At the r2SCAN meta-GGA level, Mo_Hf substitutional defect in amorphous Hf41Si11N48 (site-averaged) (remark: not checked against measurements; a learned potential made the glass; the electronic state varies in some hops; sites were chosen for an easy hop of the host's atom) shows a barrier to hop into a neighbouring Hf vacancy of 1.47 eV.